At the r²SCAN+rVV10 on rev-vdW-DF2 geometries level, an ordered monolayer of the phosphonic acid C18H39O3P (R-PO(OH)2 → RPO3H* + H*, R = octadecyl, H* on a surface anion) on bare tetragonal SrTiO3(001), TiO2-ended (3.3 molecules per nm², 1 per cell) (remark: not checked against measurements) shows a reaction energy per molecule relative to the uncoated surface and gas-phase molecules (negative = favorable) of -4.92 eV.

At the rev-vdW-DF2 level, an ordered monolayer of the thiol C12H23F3S (R-SH → RS* + ½ H2, R = 12,12,12-trifluorododecyl) on clean Ni(111) (3.85 molecules per nm², 1 per cell) (remark: not checked against measurements) shows a reaction energy per molecule relative to the uncoated surface and gas-phase molecules (negative = favorable) of -2.60 eV, a ΔE$_{rxn}$ per unit area (vs uncoated surface + gas, negative if exothermic) of -10.0 eV/nm² and a bare-substrate work function of 5.37 eV.

According to r²SCAN+rVV10 on rev-vdW-DF2 geometries, an ordered monolayer of the thiol C12H23F3S (R-SH → RS* + H*, R = 12,12,12-trifluorododecyl, H* on a surface anion) on clean AlN(10$\bar{1}$0) surface (2.59 molecules per nm², 2 per cell) (remark: not checked against measurements) has a reaction energy per molecule relative to the uncoated surface and gas-phase molecules (negative = favorable) of -4.12 eV.

At the BEEF-vdW on rev-vdW-DF2 geometries level, an ordered monolayer of the thiol C6HF5S (R-SH → RS* + H*, R = pentafluorophenyl, H* on a surface anion) on bare wurtzite ZnO(10-10) (2.98 molecules per nm², 1 per cell) (remark: not checked against measurements) shows a reaction energy per molecule relative to the uncoated surface and gas-phase molecules (negative = favorable) of -2.09 eV.

At the optB88-vdW on rev-vdW-DF2 geometries level, an ordered monolayer of the thiol C12H10S (R-SH → RS* + H*, R = biphenyl-4-yl, H* on a surface anion) on bare rutile SnO2(110) (2.33 molecules per nm², 1 per cell) (remark: not checked against measurements; sensitive to the slab's thickness) shows a reaction energy per molecule relative to the uncoated surface and gas-phase molecules (negative = favorable) of -2.92 eV.

According to optB88-vdW on rev-vdW-DF2 geometries, an ordered monolayer of the carboxylic acid C7H5F9O2 (R-COOH → RCOO* + ½ H2, R = 1H,1H,2H,2H-perfluorohexyl) on clean Mo(110) (2.86 molecules per nm², 1 per cell) (remark: not checked against measurements; a carboxylate has bent over, and binds through its carbon too) has a reaction energy per molecule relative to the uncoated surface and gas-phase molecules (negative = favorable) of -2.97 eV.

According to rev-vdW-DF2, an ordered monolayer of the carboxylic acid C7H5F9O2 (R-COOH → RCOO* + H*, R = 1H,1H,2H,2H-perfluorohexyl, H* on a surface anion) on clean anatase TiO$_2$(101) surface (2.58 molecules per nm², 1 per cell) (remark: not checked against measurements) has a reaction energy per molecule relative to the uncoated surface and gas-phase molecules (negative = favorable) of -1.76 eV and a ΔE$_{rxn}$ per unit area (vs uncoated surface + gas, negative if exothermic) of -4.5 eV/nm².

At the BEEF-vdW on rev-vdW-DF2 geometries level, an ordered monolayer of the thiol C4H10S (R-SH → RS* + H*, R = butyl, H* on a surface anion) on bare Ga$_2$O$_3$(010) in its β phase (1.46 molecules per nm², 1 per cell) (remark: not checked against measurements; the uncoated surface has a lower, rebuilt form) shows a reaction energy per molecule relative to the uncoated surface and gas-phase molecules (negative = favorable) of -2.62 eV.

According to r²SCAN+rVV10 on rev-vdW-DF2 geometries, an ordered monolayer of the carboxylic acid C13H26O2 (R-COOH → RCOO* + H*, R = dodecyl, H* on a surface anion) on clean GaN(10$\bar{1}$0) surface (2.43 molecules per nm², 2 per cell) (remark: not checked against measurements) has a reaction energy per molecule relative to the uncoated surface and gas-phase molecules (negative = favorable) of -4.58 eV.

At the optB88-vdW on rev-vdW-DF2 geometries level, an ordered monolayer of the sulfonic acid C8H18O3S (R-SO3H → RSO3* + H*, R = octyl, H* on a surface anion) on adsorbate-free monoclinic ZrO$_2$(001) surface (3.73 molecules per nm², 1 per cell) (remark: not checked against measurements; the surface may rebuild to a lower form) shows a reaction energy per molecule relative to the uncoated surface and gas-phase molecules (negative = favorable) of -3.73 eV.

At the rev-vdW-DF2 level, an ordered monolayer of the phosphonic acid C18H39O3P (R-PO(OH)2 → RPO3H* + H*, R = octadecyl, H* on a surface anion) on rutile GeO$_2$, clean (110) surface (2.8 molecules per nm², 1 per cell) (remark: not checked against measurements; sensitive to the slab's thickness) shows a reaction energy per molecule relative to the uncoated surface and gas-phase molecules (negative = favorable) of -4.36 eV and a ΔE$_{rxn}$ per unit area (vs uncoated surface + gas, negative if exothermic) of -12.2 eV/nm².

At the BEEF-vdW on rev-vdW-DF2 geometries level, an ordered monolayer of the carboxylic acid C12H24O2 (R-COOH → RCOO* + ½ H2, R = undecyl) on clean Au(111) (3.92 molecules per nm², 2 per cell) (remark: not checked against measurements; without the herringbone reconstruction) shows a reaction energy per molecule relative to the uncoated surface and gas-phase molecules (negative = favorable) of 0.06 eV and a bare-substrate work function of 5.39 eV.

At the BEEF-vdW on rev-vdW-DF2 geometries level, an ordered monolayer of the phosphonic acid C6H2F5O3P (R-PO(OH)2 → RPO3H* + H*, R = pentafluorophenyl, H* on a surface anion) on clean α-Al$_2$O$_3$(0001) surface (2.04 molecules per nm², 2 per cell) (remark: not checked against measurements; protons moved, so the layer isn't quite the equation's product; includes a rearrangement of the surface) shows a reaction energy per molecule relative to the uncoated surface and gas-phase molecules (negative = favorable) of -4.23 eV.

According to BEEF-vdW on rev-vdW-DF2 geometries, an ordered monolayer of the phosphonic acid C8H19O3P (R-PO(OH)2 → RPO3H* + ½ H2, R = octyl) on bare θ-TaN(0001), ending in Ta (4.48 molecules per nm², 1 per cell) (remark: not checked against measurements; the uncoated surface has a lower, rebuilt form) has a reaction energy per molecule relative to the uncoated surface and gas-phase molecules (negative = favorable) of -3.08 eV.

At the BEEF-vdW on rev-vdW-DF2 geometries level, an ordered monolayer of the thiol C12H26S (R-SH → RS* + H*, R = dodecyl, H* on a surface anion) on clean MgO(100) surface (3.79 molecules per nm², 1 per cell) (remark: not checked against measurements; protons moved, so the layer isn't quite the equation's product) shows a reaction energy per molecule relative to the uncoated surface and gas-phase molecules (negative = favorable) of -1.10 eV.

According to optB88-vdW on rev-vdW-DF2 geometries, an ordered monolayer of the amine C4H11N (R-NH2 → RNH2*, R = butyl) on bare RuO2(110) (5.1 molecules per nm², 2 per cell) (remark: not checked against measurements; r2SCAN+rVV10's magnetism here may be an artefact; without spin, though the layer may be magnetic) has a reaction energy per molecule relative to the uncoated surface and gas-phase molecules (negative = favorable) of -1.86 eV.

According to optB88-vdW on rev-vdW-DF2 geometries, an ordered monolayer of the phosphonic acid C12H24F3O3P (R-PO(OH)2 → RPO3H* + ½ H2, R = 12,12,12-trifluorododecyl) on clean Cu(100) (3.16 molecules per nm², 1 per cell) (remark: not checked against measurements) has a reaction energy per molecule relative to the uncoated surface and gas-phase molecules (negative = favorable) of -3.04 eV.

At the optB88-vdW on rev-vdW-DF2 geometries level, an ordered monolayer of the alkyne C20H38 (R-C≡CH → RCC* + ½ H2, R = octadecyl) on clean Ir(111) (3.93 molecules per nm², 1 per cell) (remark: not checked against measurements; a thicker slab probably binds a little more strongly) shows a reaction energy per molecule relative to the uncoated surface and gas-phase molecules (negative = favorable) of -3.63 eV.

At the BEEF-vdW on rev-vdW-DF2 geometries level, an ordered monolayer of the phosphonic acid C12H27O3P (R-PO(OH)2 → RPO3H* + ½ H2, R = dodecyl) on uncoated W$_2$N(001) in the tetragonal β-Mo$_2$N structure type (3.64 molecules per nm², 2 per cell) (remark: not checked against measurements; the uncoated surface has a lower, rebuilt form) shows a reaction energy per molecule relative to the uncoated surface and gas-phase molecules (negative = favorable) of -3.64 eV.

According to BEEF-vdW on rev-vdW-DF2 geometries, an ordered monolayer of the phosphonic acid C8H19O3P (R-PO(OH)2 → RPO3* + H2, R = octyl) on clean Al(111) (3.63 molecules per nm², 1 per cell) (remark: not checked against measurements; a thicker slab binds a little more weakly) has a reaction energy per molecule relative to the uncoated surface and gas-phase molecules (negative = favorable) of -3.58 eV.

At the BEEF-vdW on rev-vdW-DF2 geometries level, an ordered monolayer of the alkyne C10H18 (R-C≡CH → RCC* + ½ H2, R = octyl) on bare Ta(110) (5.21 molecules per nm², 2 per cell) (remark: not checked against measurements) shows a reaction energy per molecule relative to the uncoated surface and gas-phase molecules (negative = favorable) of -3.91 eV and a bare-substrate work function of 5.01 eV.

At the r²SCAN+rVV10 on rev-vdW-DF2 geometries level, an ordered monolayer of the sulfonic acid C4H10O3S (R-SO3H → RSO3* + ½ H2, R = butyl) on bare NiAl(110) (3.46 molecules per nm², 2 per cell) (remark: not checked against measurements) shows a reaction energy per molecule relative to the uncoated surface and gas-phase molecules (negative = favorable) of -2.15 eV and a bare-substrate work function of 4.88 eV.

At the BEEF-vdW on rev-vdW-DF2 geometries level, an ordered monolayer of the aminosilane C8H21NSi (O-H* + R-SiMe2(NMe2) → O-SiMe2R* + HNMe2, R = butyl) on Si(111), with one OH on each top Si atom (2.61 molecules per nm², 1 per cell) (remark: not checked against measurements) shows a reaction energy per molecule relative to the uncoated surface and gas-phase molecules (negative = favorable) of -0.91 eV.

At the r²SCAN+rVV10 on rev-vdW-DF2 geometries level, an ordered monolayer of the carboxylic acid C7HF5O2 (R-COOH → RCOO* + H*, R = pentafluorophenyl, H* on a surface anion) on clean Cu$_2$O(111) surface (2.15 molecules per nm², 2 per cell) (remark: not checked against measurements; a non-stoichiometric surface may be more stable; protons moved, so the layer isn't quite the equation's product; includes a rearrangement of the surface) shows a reaction energy per molecule relative to the uncoated surface and gas-phase molecules (negative = favorable) of -2.07 eV.

At the r²SCAN+rVV10 on rev-vdW-DF2 geometries level, an ordered monolayer of the alcohol C10H5F17O (R-OH → RO* + ½ H2, R = 1H,1H,2H,2H-perfluorodecyl) on bare Ru(0001) (3.17 molecules per nm², 2 per cell) (remark: not checked against measurements) shows a reaction energy per molecule relative to the uncoated surface and gas-phase molecules (negative = favorable) of -1.68 eV and a bare-substrate work function of 5.18 eV.

At the r²SCAN+rVV10 on rev-vdW-DF2 geometries level, an ordered monolayer of the amine C18H39N (R-NH2 → RNH2*, R = octadecyl) on bare WC(0001), ending in W (3.9 molecules per nm², 2 per cell) (remark: not checked against measurements) shows a reaction energy per molecule relative to the uncoated surface and gas-phase molecules (negative = favorable) of -2.72 eV and a bare-substrate work function of 5.15 eV.

According to r²SCAN+rVV10 on rev-vdW-DF2 geometries, an ordered monolayer of the silanetriol C6H7F9O3Si (O-H* + R-Si(OH)3 → O-Si(OH)2R* + H2O, R = 1H,1H,2H,2H-perfluorohexyl) on (0001) face of beta-Si$_3$N$_4$ covered with 6.0 OH and 6.0 NH per nm² (2 molecules per nm², 1 per cell) (remark: not checked against measurements; the silanes aren't cross-linked; the uncoated surface has a lower, rebuilt form) has a reaction energy per molecule relative to the uncoated surface and gas-phase molecules (negative = favorable) of -1.19 eV.

At the BEEF-vdW on rev-vdW-DF2 geometries level, an ordered monolayer of the thiol C12H23F3S (R-SH → RS* + ½ H2, R = 12,12,12-trifluorododecyl) on clean TiN(100) surface (4.48 molecules per nm², 2 per cell) (remark: not checked against measurements) shows a reaction energy per molecule relative to the uncoated surface and gas-phase molecules (negative = favorable) of -1.64 eV and a bare-substrate work function of 3.14 eV.

At the optB88-vdW on rev-vdW-DF2 geometries level, an ordered monolayer of the carboxylic acid C7H6O2 (R-COOH → RCOO* + ½ H2, R = phenyl) on clean ZrN(100) surface (3.82 molecules per nm², 2 per cell) (remark: not checked against measurements) shows a reaction energy per molecule relative to the uncoated surface and gas-phase molecules (negative = favorable) of -3.57 eV.

At the BEEF-vdW on rev-vdW-DF2 geometries level, an ordered monolayer of the thiol C12H26S (R-SH → RS* + ½ H2, R = dodecyl) on bare TiC(100) (3.57 molecules per nm², 1 per cell) (remark: not checked against measurements) shows a reaction energy per molecule relative to the uncoated surface and gas-phase molecules (negative = favorable) of -1.22 eV and a bare-substrate work function of 4.66 eV.

According to r²SCAN+rVV10 on rev-vdW-DF2 geometries, an ordered monolayer of the amine C4H11N (R-NH2 → RNH2*, R = butyl) on clean Pd(111) (5.09 molecules per nm², 1 per cell) (remark: not checked against measurements; r2SCAN+rVV10's magnetism here may be an artefact) has a reaction energy per molecule relative to the uncoated surface and gas-phase molecules (negative = favorable) of -1.22 eV and a bare-substrate work function of 5.34 eV.

According to rev-vdW-DF2, an ordered monolayer of the carboxylic acid C11H5F17O2 (R-COOH → RCOO* + ½ H2, R = 1H,1H,2H,2H-perfluorodecyl) on bare CoSi2(111), ending in a Si-Co-Si trilayer (2.73 molecules per nm², 1 per cell) (remark: not checked against measurements) has a reaction energy per molecule relative to the uncoated surface and gas-phase molecules (negative = favorable) of -1.55 eV, a ΔE$_{rxn}$ per unit area (vs uncoated surface + gas, negative if exothermic) of -4.2 eV/nm² and a bare-substrate work function of 5.31 eV.